Crystal, Space group, Functional, Theoretical energy gap [eV]
orthorhombic ZnGe(NH3)2(S4)S2, "I2_12_12_1, No. 24", HSE06, 3.80
monoclinic Ag3F8, "P2_1/c, No. 14", HSE06, 2.34